revPBE run on Ga3LuO6 (R3, no. 146) finished: enthalpy of formation = -2.04 eV per atom
SevenNet-0 (machine-learned potential) run on PbSrZrSnO6 (F-43m) finished: enthalpy of formation = -2.34 eV per atom
PBE+D3(BJ) run on PtSn2Nb2S10 (Cm, no. 8) finished: enthalpy of formation = -0.69 eV per atom
MACE-MPA-0 (machine-learned potential) run on PbSi2C2Sn (Imm2, no. 44) finished: enthalpy of formation = 0.21 eV per atom
PBEsol run on Pb3Hg2ZnTe6 (P3m1, no. 156) finished: enthalpy of formation = -0.15 eV per atom
LDA run on 4H-tin(IV) sulfide (P63mc, no. 186) (remark: doubtful: it includes the strain energy of another functional's geometry) finished: enthalpy of formation = -0.52 eV per atom; vs experiment: SnS2 (P-3m1): formation enthalpy = -167 kJ/mol (298 K)
RPBE run on rhombohedral barium titanium oxide finished: enthalpy of formation = -2.94 eV per atom; vs experiment: BaTiO3 (P4mm): formation enthalpy = -397.6 kcal/mol, or -3.448 eV/atom (298 K)
PBEsol run on Nb2OC (Imm2, no. 44) finished: enthalpy of formation = -1.19 eV per atom
PET-MAD-S 1.6 (machine-learned potential) run on C3Si5 (Amm2, no. 38) (remark: doubtful: it relaxed to a cell whose proportions differ from the given one's by over 8%) finished: enthalpy of formation = 0.50 eV per atom
LDA run on Sn5C4Ge (P3m1) finished: enthalpy of formation = 0.84 eV per atom
PBE run on Mg4SSeTe2 (P4/mmm) finished: enthalpy of formation = -0.98 eV per atom
PBEsol run on TaSe4 (P4/mcc, no. 124) finished: enthalpy of formation = -0.54 eV per atom
r2SCAN run on TiSnS3Se (P3m1) (remark: doubtful: it includes the strain energy of another functional's geometry) finished: enthalpy of formation = -0.93 eV per atom
r²SCAN+rVV10 run on WTaS3Te (P3m1, no. 156) (remark: doubtful: it includes the strain energy of another functional's geometry) finished: enthalpy of formation = -0.79 eV per atom
LDA run on Ga6TeSe2S3 (Cm, no. 8) (remark: doubtful: it includes the strain energy of another functional's geometry) finished: enthalpy of formation = -0.62 eV per atom
MACE-MPA-0 (machine-learned potential) run on SrAg2 (Fd-3m, no. 227) finished: enthalpy of formation = -0.23 eV per atom